Simulation summary

Ru₇Cu (space group P3̄m1, trigonal) was studied in r2SCAN meta-GGA, where its net magnetic moment equals 0.00 μB/atom.
Within r2SCAN+rVV10, monoclinic ferric arsenate is found to have a net magnetic moment of 0.00 μB/atom.